First-principles data

compound; symmetry; theory; formation enthalpy [eV atom⁻¹]
CuMn2V3(PO4)6; P1, no. 1; HSE06; -2.29